Formula  Symmetry  Case  Theory  Remark  Result  experiment
elemental silver  -  -  GGA-PBEsol  -  unit-cell edge length a 4.053 Å  a = 4.09 Å (fcc, 300 K, derived from recommended density)
antifluorite lithium sulphide  -  (111) facet, 13.1 Å slab  GGA-PBEsol  -  specific surface energy 0.38 J/m^2  -
FeSi-type ruthenium monosilicide  P2₁3, cubic  (001) facet, 4.7 Å slab  r²SCAN  doubtful: it includes the strain energy of another functional's geometry  specific surface energy 2.14 J/m^2  -
lanthanum tritelluride  -  neutral vacant La site (Va(La)) in a sheet, 32-atom supercell  r²SCAN  -  density of electronic states g(E) within roughly 0.4 eV on either side of the Fermi level 0.759 states/eV per atom  -
ordered RuGe₀.₂₅Si₀.₇₅  R3, rhombohedral  -  GGA-PBEsol  -  theoretical E_LUMO − E_HOMO 0.192 eV  -
PtCuAl2  P4mm  Au substituting for Pt, 1 in 8  r²SCAN  -  energy of substitution 1.11 eV  -
LaSi2NbO8  I-4m2  neutral Si vacancy (site 2 of 2), 36-atom cell, from the pure elements  GGA-PBEsol  -  formation energy 9.15 eV  -
AlIn₃Cd₂O₈  R3̄m, rhombohedral  -  MACE-MPA-0 (machine-learned potential)  -  volume per atom 13.5 Å³/atom  -
In5Sb4Bi  Imm2  (100) surface, 7.0 Å film  GGA-PBEsol  -  average nearest-neighbor distance ⟨dNN⟩ 2.833 Å; film thickness measured between the outermost atomic centers 5.335 Å; minimum interatomic distance 2.814 Å  -
Ga₂InScO₆  R3, rhombohedral  N dopant on an O site (N(O)) (site 2 of 2), N doping level: 8.33%  GGA-PBEsol  -  unit-cell edge length a 5.232 Å; c 13.82 Å; avg. dopant–NN distance (4 neighbors) 2.115 Å; volume change per atom 1.023 %  -
ordered Ga₀.₅Al₀.₅Sb  Cm, monoclinic  (010) facet, 11.0 Å slab  GGA-PBE  -  specific surface energy 0.50 J/m^2  -
low cristobalite (silicon dioxide)  -  Sb dopant on a Si site (Sb(Si)), Sb doping level: 25%  GGA-PBEsol  -  total magnetization of the cell 1 Bohr magnetons; maximum site-projected spin moment 0.214 Bohr magnetons  -
table salt  -  -  LAK  -  bulk modulus K 33 GPa  bulk modulus 24 GPa (300 K)
SnPb₄Se₅  C2/m, monoclinic  neutral Sn-on-Pb antisite defect (Sn(Pb)) (site 1 of 2), 30 atoms per supercell, pure elements as reference  SevenNet-0 (machine-learned potential)  -  formation energy 0.28 eV  -
GaAlNi₂Na₄F₁₄  C2/m, monoclinic  -  HSE  not the ground state; doubtful: it includes the strain energy of another functional's geometry  E_mix (ref. Na₂NiAlF₇ and Na₂NiGaF₇, both Imma) -0.111 meV per atom  -
platinum ditelluride  P3̄m1, trigonal  (101̄0) facet, 10.5 Å slab  GGA-PBE  -  density of electronic states g(E) within roughly 0.2 eV on either side of the Fermi level 0.329 states/eV per atom  -
Co2HfSi2  I4/mmm  (100) surface, 5.5 Å film  GGA-PBEsol  -  workfunction 4.63 eV  -
ZrHf₃Se₆Te₂  Pm, monoclinic  neutral vacant Se site (Va(Se)) (site 5 of 6), 24-atom supercell  r²SCAN  doubtful: the moment doesn't fit the electron count, so bands are partly filled on this k-mesh  total magnetization of the cell 1.129 Bohr magnetons; maximum site-projected spin moment 0.181 Bohr magnetons  -
hcp Ni  P63/mmc  (0001) surface, 12.1 Å film  GGA-PBEsol  -  average nearest-neighbor distance ⟨dNN⟩ 2.436 Å; film thickness measured between the outermost atomic centers 9.992 Å; minimum interatomic distance 2.431 Å  -
ZrHfCSi  Pmc2₁, orthorhombic  -  optB88-vdW  doubtful: it includes the strain energy of another functional's geometry  E_mix (ref. Zr₂CSi and Hf₂CSi, both Pmc21) 1.363 meV per atom  -
In4AlP4As  R3m  -  GGA-PBEsol  -  CBM effective mass 0.06 m_0  -
ordered GaTe₀.₅Se₀.₅  Cm, monoclinic  -  PBE+D3(BJ)  -  CBM effective mass 0.16 m_0  -
NbScH₂  Pmmm, orthorhombic  neutral Nb-on-Sc antisite defect (Nb(Sc)), 32-atom supercell  GGA-PBE  -  average displacement of first-nearest-neighbor atoms away from the defect site -0.071 Å; largest displacement of a host atom 0.076 Å  -
Si3Ge7  R3m  neutral Si interstitial, 40-atom cell, Si-rich  revTPSS  doubtful: it includes the strain energy of another functional's geometry  formation energy 3.03 eV  -
AuCoSi₄  R3̄m, rhombohedral  (112̄0) facet, 7.8 Å slab  WC  doubtful: it includes the strain energy of another functional's geometry  specific surface energy 1.23 J/m^2  -
RbKSeBr3Cl3  R3m  -  PBE+D3  -  theoretical bandgap energy 1.85 eV  -
niningerite (magnesium sulphide)  -  -  GGA-PBE  -  one-third of the trace of the high-frequency dielectric tensor 5.375  electronic permittivity 5.11 (rock-salt)
NbMnP₂  P3̄m1, trigonal  (101̄0) facet, 11.3 Å slab  GGA-PBEsol  -  net spin moment 0.56 μB per atom  -
WRuO4  Cmmm  (100) surface, 10.2 Å film  GGA-PBE  -  density of electronic states g(E) within roughly 0.2 eV on either side of the Fermi level 0.673 states/eV per atom  -
IrRu  R3̄m, rhombohedral  (101̄1) facet, 4.7 Å slab  GGA-PBE  -  average nearest-neighbor distance ⟨dNN⟩ 2.589 Å; film thickness measured between the outermost atomic centers 3.671 Å; minimum interatomic distance 2.558 Å  -
tungsten trisulphide  Pm3̄m, cubic  -  PET-MAD-S 1.6 (machine-learned potential)  -  volume per atom 25.3 Å³/atom  -
Ta₂HfC₃  P3̄m1, trigonal  neutral vacant Hf site (Va(Hf)), 24 atoms per supercell, pure elements as reference  GGA-PBE  -  formation energy 5.99 eV  -